{"compound": "Li2SnF6", "space_group": "P-31m, #162", "method": "r2SCAN", "high-frequency dielectric constant": 2.18}
{"compound": "Na3BP2", "space_group": "C2/m, #12", "method": "r²SCAN+rVV10", "ΔH_f [eV atom⁻¹]": -0.4}